DFT results

Within rev-vdW-DF2, NbS₄Se₄Sn₂Zr (P3m1, #156) is found to have a cell volume per atom of 23.7 Å³/atom.